First-principles data

When 1T-platinum diselenide (space group P-3m1) is calculated with r²SCAN+rVV10, the near-Fermi-level density of states (DOS, window half-width ≈ 0.2 eV) is 0.161 states/eV per atom and the Fermi velocity averaged over the Fermi surface is 3.467 10⁵ m/s.
We ran HSE06+D3(BJ) on W2N3 (space group P63/mmc) (at 4.5 GPa) and found that its near-Fermi-level density of states (DOS, window half-width ≈ 0.2 eV) is 0.267 states/eV per atom.
When Hf4IrRhCo2 intermetallic (space group Amm2) is calculated with GGA-PBEsol, the near-Fermi-level density of states (DOS, window half-width ≈ 0.2 eV) is 0.464 states/eV per atom.
We ran AM05 on La4CoBiSb (lanthanum cobalt bismuth antimonide) (space group Amm2) (+3% uniaxial strain along [100]) and found that its near-Fermi-level density of states (DOS, window half-width ≈ 0.2 eV) is 0.784 states/eV per atom.
We ran GGA-PBEsol on Ru6CoNi3 intermetallic (space group P4mm) (-2.4% biaxial strain in the (001) plane) and found that its near-Fermi-level density of states (DOS, window half-width ≈ 0.2 eV) is 1.318 states/eV per atom, its DOS spin polarization near E_F is -3.60 %, its ΔE vs. the undeformed cell is 19.71 meV atom⁻¹ and its average in-plane stress (σ_xx + σ_yy)/2 (tensile > 0) is -11.34 GPa.
When MgSn3 intermetallic (space group Pm-3m) (on the lattice of LaSn3) is calculated with GGA-PBEsol (remark: doubtful), the near-Fermi-level density of states (DOS, window half-width ≈ 0.2 eV) is 0.553 states/eV per atom and the Fermi velocity averaged over the Fermi surface is 7.645 10⁵ m/s.
We ran r²SCAN on Ca2Pt2In intermetallic (space group C2/c) (+1% biaxial strain in the (100) plane) and found that its near-Fermi-level density of states (DOS, window half-width ≈ 0.2 eV) is 0.322 states/eV per atom, its ΔE vs. the undeformed cell is 1.571 meV atom⁻¹ and its average in-plane stress (σ_xx + σ_yy)/2 (tensile > 0) is 1.095 GPa.
When GeTl2S4 (space group C2/m) is calculated with vdW-DF-cx, the near-Fermi-level density of states (DOS, window half-width ≈ 0.2 eV) is 0.192 states/eV per atom.
When TiRu4In intermetallic (space group F-43m) is calculated with HISS, the near-Fermi-level density of states (DOS, window half-width ≈ 0.2 eV) is 0.578 states/eV per atom.
When TaMoRu3Co3 intermetallic (space group P-4m2) (+0.75% shear strain between [100] and [001]) is calculated with LDA, the near-Fermi-level density of states (DOS, window half-width ≈ 0.2 eV) is 0.916 states/eV per atom, the ΔE vs. the undeformed cell is 0.483 meV atom⁻¹ and the shear stress σ_s is 1.619 GPa.
When Pt2Si (space group P-62m) (+3% shear strain between [1-100] and [11-20]) is calculated with r²SCAN, the near-Fermi-level density of states (DOS, window half-width ≈ 0.2 eV) is 0.197 states/eV per atom, the ΔE vs. the undeformed cell is 0.340 meV atom⁻¹ and the shear stress σ_s is 0.288 GPa.
We ran TPSS on TiWCo6 intermetallic (space group Fm-3m) and found that its near-Fermi-level density of states (DOS, window half-width ≈ 0.2 eV) is 0.824 states/eV per atom.
We ran HSE on Ti3NP (space group I4/mcm) and found that its near-Fermi-level density of states (DOS, window half-width ≈ 0.2 eV) is 0.230 states/eV per atom.
We ran GGA-PBEsol on A15 Nb3In (+1% biaxial strain in the (001) plane) and found that its near-Fermi-level density of states (DOS, window half-width ≈ 0.2 eV) is 1.552 states/eV per atom, its ΔE vs. the undeformed cell is 2.355 meV atom⁻¹ and its average in-plane stress (σ_xx + σ_yy)/2 (tensile > 0) is 2.412 GPa.
We ran AM05 on LaPd3B (lanthanum palladium boride) (space group Pm-3m) and found that its near-Fermi-level density of states (DOS, window half-width ≈ 0.2 eV) is 0.858 states/eV per atom.
When Cs2KVBr6 (cesium potassium vanadium bromide) (space group Fm-3m) (on the lattice of Cs2KVCl6) is calculated with TM (remark: doubtful: the average over energy may be far from the value at the Fermi level itself, and can even change the other way), the near-Fermi-level density of states (DOS, window half-width ≈ 0.2 eV) is 0.698 states/eV per atom.
When SrCu2O3 (strontium copper oxide) (space group Cmmm) is calculated with GGA-PBEsol, the near-Fermi-level density of states (DOS, window half-width ≈ 0.2 eV) is 0.319 states/eV per atom.
We ran GGA-PBEsol on Ba2AuCuAs2 (barium gold copper arsenide) (space group P-6m2) (at 6 GPa) and found that its near-Fermi-level density of states (DOS, window half-width ≈ 0.2 eV) is 0.123 states/eV per atom.
When NbSnS2Se2 (space group P-3m1) (+0.5% biaxial strain in the (0001) plane) is calculated with v2-sregTM, the near-Fermi-level density of states (DOS, window half-width ≈ 0.2 eV) is 0.377 states/eV per atom.
We ran TASK on HfTa2S2Se4 (space group P3m1) (+4.5% biaxial strain in the (0001) plane) and found that its near-Fermi-level density of states (DOS, window half-width ≈ 0.2 eV) is 0.591 states/eV per atom.
We ran r²SCAN+D3(BJ) on niobium disulfide (space group P-6m2) and found that its near-Fermi-level density of states (DOS, window half-width ≈ 0.2 eV) is 0.875 states/eV per atom and its Fermi velocity averaged over the Fermi surface is 2.356 10⁵ m/s.
When CuO (space group P42/mmc) (+3% shear strain between [001] and [100]) is calculated with SG4, the near-Fermi-level density of states (DOS, window half-width ≈ 0.2 eV) is 0.550 states/eV per atom, the Fermi velocity averaged over the Fermi surface is 3.032 10⁵ m/s, the ΔE vs. the undeformed cell is 0.225 meV atom⁻¹ and the shear stress σ_s is 0.213 GPa.
When BaCoCu2 (space group R-3m) is calculated with HISS (remark: doubtful: the cell isn't fully relaxed), the near-Fermi-level density of states (DOS, window half-width ≈ 0.2 eV) is 0.297 states/eV per atom, the DOS spin polarization near E_F is 21.91 % and the largest local spin magnetic moment μ_spin is 1.985 μ_B.
When InGa2NSb2 (space group Cm) is calculated with MS-PBEl, the near-Fermi-level density of states (DOS, window half-width ≈ 0.2 eV) is 0.149 states/eV per atom.